Within rev-vdW-DF2, the reaction N2* → 2 N* on Mo(110) precovered with 10.7 O per nm² (1.12 nm² cell) (remark: this method missed its lab check on clean surfaces' barriers; the layer rearranges into a higher form than its reference, and a lower one may exist; the layer has a lower arrangement that the search missed; the barrier may be far too high, as the path may not begin at the reactant's lowest pose) is found to have a reverse activation barrier from the separately adsorbed products of 3.69 eV. Within HISS, a $\mathrm{As_{Hf}}$ center in monoclinic hafnium oxide [P2$_1$/c, monoclinic] (net magnetization 0 μB (q = -3), 1 μB (q = -4)) (remark: one charge is never the lowest (negative U); the same atoms are lower as another defect; it has rearranged away from the named sites) is found to have a mass-weighted displacement ΔQ between the charge states (-3/-4) of 11.94 amu^½ Å and a largest displacement of an atom between the charge states (-3/-4) of 1.32 Å. the TMA precursor adsorbed on bare Pt(111) (undissociated, 0.94 molecules/nm²) was studied in r2SCAN+rVV10 (remark: at best metastable, as a reacted form is lower in r2SCAN+rVV10), where its net Bader charge on the adsorbate equals 0.45 e and its work function change on adsorption equals -1.86 eV. Mo substituting for Ru at the Σ5 (310)[001] symmetric tilt grain boundary in RuAl with the CsCl structure (substitutional at a Ru site 3.2 Å from the GB plane, one solute per 0.84 nm²) was studied in r²SCAN (remark: not checked against measurements), where its segregation energy from a substitutional site in bulk RuAl (negative if bound) equals 0.38 eV. The reaction O-MoCl4* + AlMe3 → O-MoMeCl3* + AlMe2Cl (ligand swap with a co-reactant; following O-H* + MoCl5 → O-MoCl4* + HCl; the grafted Mo is bonded to one O of the surface) on α-cristobalite SiO$_2$(101) with 4.9 single Si-OH groups per nm² (surface cell area 1.63 nm²) was studied in HSE06-D3(BJ)//r2SCAN+rVV10 (remark: not checked against measurements; no saddle was found; the barrier from the intact adsorbed state is unknown), where its overall barrier (largest rise from any state to a later one, desorption included) equals 0.24 eV. an intermediate of the gas-phase ligand exchange Nb((CH3)3CN)(N(CH3)2)3 + AlH3 → NbH((CH3)3CN)(N(CH3)2)2 + AlH2(N(CH3)2) (total spin 0, having both the existing and the new bonds) was studied in ωB97X-D3(BJ), where its Nb-N distance (bond that the reaction breaks) equals 2.23 Å, its Nb-N Mayer bond order (bond that the reaction breaks) equals 0.46, its Al-H distance (bond that the reaction breaks) equals 1.68 Å, its Al-H Mayer bond order (bond that the reaction breaks) equals 0.60, its Nb-H distance (bond that the reaction forms) equals 2.05 Å and its Nb-H Mayer bond order (bond that the reaction forms) equals 0.36. Ga-substituted Pbca Hf$_{0.5}$Zr$_{0.5}$O$_2$ (antipolar orthorhombic), Ga/(all cations) = 6.25%, compensating O vacancy site fraction = 1.56% (lattice-matched to the polar phase's (001) plane under 0% biaxial strain, own minimum-energy orientation, cation disorder from a single Hf$_{15}$Zr$_{15}$Ga$_2$O$_{63}$ SQS) was studied in r2SCAN+rVV10, where its mean Bader charge of Ga equals 2.00 e, its mean Bader charge of Hf equals 2.73 e, its mean Bader charge of Zr equals 2.68 e and its mean Bader charge of O equals -1.35 e. Within PBEsol, the Co-doped (20-21)[1-210] symmetric tilt GB in hcp Ru (0.72 nm² per solute atom) (remark: the same calculation in r2SCAN missed its lab check) is found to have a segregation energy from a substitutional site in bulk Ru (negative if bound) (most stable site) of -0.34 eV. aqueous [Ga(H2O)6]³⁺ (octahedral, singlet) was studied in B3LYP-D4/C-PCM with 12 explicit outer waters, where its mean bond length from Ga to water equals 2.000 Å, its mean number of hydrogen bonds donated to the outer waters equals 12 and its mean number of hydrogen bonds accepted from the outer waters equals 1.3. a 3-atom Ru cluster on bare TiN(111), ending in Ti (lowest form found, unreacted with the surface) was studied in r2SCAN+rVV10 (remark: this method missed its lab check; the program warned about an electronic state; the slab's magnetism may be an artefact), where its binding energy per atom against isolated adatoms (positive if bound) equals 0.06 eV and its energy to detach one atom as an isolated adatom equals 0.15 eV. Within PBEsol ΔSCF on r2SCAN+rVV10 geometries, a Ru atom (in H3O4Ru; bonded to 4 O, and to 2 Si and C of the surface) of reacted RuO4 (split into ORu (on C and Si) and 3 × OH (with H from the slab, on Si)) on (0001) face of SiC (4H polytype) in which every outermost silicon atom carries one hydrogen atom (1.02 nm⁻² coverage) (remark: its lab check passed, but had no case like this; its calibration, in a metal, may not carry over; other products may be lower; less sure for a transition metal in a compound) is found to have a core-level Ru 3d5/2 binding energy (from the vacuum level of the adsorbate-free surface, calibrated to one measured line) of 285.69 eV. Within r2SCAN-D4//ωB97X-D3(BJ), an intermediate formed when MoO$_2$I$_2$ undergoes gas-phase ligand exchange with BH$_3$ to yield MoH(O)$_2$I and BH$_2$I (total spin 0, having both the existing and the new bonds) (remark: not checked against measurements) is found to have an enthalpy at 298 K relative to the separated reactants of -57.6 kJ/mol. Within r2SCAN+rVV10, one NH3 molecule in Si$_{44}$N$_{62}$H$_{26}$ model of a-SiN:H with 20% hydrogen content (transition state at a single cell's bottleneck: centre to nearest atom of the empty glass 0.63 Å, ring composition 6 Si and 6 N, shortest guest–glass separation H···N 1.76 Å) (remark: the glass is a bond-switching model; for the intact gas, which may also react with the glass) is found to have a harmonic wavenumber of the guest with the glass held still (highest mode) of 3440 cm-1, a harmonic wavenumber of the guest with the glass held still (2nd highest mode) of 3370 cm-1, a harmonic wavenumber of the guest with the glass held still (3rd highest mode) of 3120 cm-1, a harmonic wavenumber of the guest with the glass held still (4th highest mode) of 1640 cm-1, a harmonic wavenumber of the guest with the glass held still (5th highest mode) of 1510 cm-1 and a harmonic wavenumber of the guest with the glass held still (6th highest mode) of 1430 cm-1. Within r2SCAN+rVV10, the band of the Si-H stretch of SiH bonded to three Si (2 modes per cell) at the reacting site before the step H* + H* → H2(g) (at the two atoms of one dimer (Si-H and Si-H)) on otherwise clean Si(001)-(2×1) surface (2.4 nm² supercell) is found to have a harmonic wavenumber of the band's lowest mode of 2160 cm-1, a harmonic wavenumber of the band's highest mode of 2170 cm-1, a harmonic wavenumber (as seen by a field normal to the surface) of 2169 cm-1 and a harmonic wavenumber (as seen by a field parallel to the surface) of 2163 cm-1. Within rev-vdW-DF2 on r2SCAN+rVV10 geometries, one Pt adatom on freestanding perfect 1H-MoS$_2$ monolayer with the in-plane lattice expanded by 4% biaxially (remark: the same calculation in r2SCAN+rVV10 missed its lab check) is found to have a binding energy (at its deepest site, against the free atom, positive if bound) of 3.36 eV and an energy relative to the free atom (at the transition state for passing through) of -1.20 eV. W adatom on free-standing O-doped 1H-MoS$_2$ monolayer (one upper-face S replaced by O) (as adsorbed, bottom-side approach) was studied in r2SCAN+rVV10 (remark: this method missed its lab check; the atom pulls one of the sheet's from its place), where its height above the sheet's mid-plane equals -2.02 Å.